At the HSE level, an O atom (bonded to 2 Si at 1.61 Å with an angle of 145°; 3.5 Å from the defect's centre; 5.0 Å into the amorphous SiO2 from the interface) at an O vacancy (charge 0; 3.4 Å into the amorphous SiO2 from the interface) in a stack of SiO2 film on the Si(110) substrate (remark: one small model of the interface) shows a q_O (IAO, ground state) of -0.93 e.

According to HSE, an O atom (bonded to 1 H at 0.98 Å, 1 Ga at 1.86 Å and 1 In at 2.10 Å; bonded to the added H; 1.3 Å into the amorphous InGaZnO4 from the interface) at an O vacancy with added 2 H (charge +4; 0.8 Å into the amorphous SiO2 from the interface) in a stack of amorphous SiO2/amorphous InGaZnO4 heterostructure (remark: one small model of the interface; includes a wider rearrangement of the stack; the passivant doesn't stay bonded at the defect) has a q_O (IAO, ground state) of -0.76 e.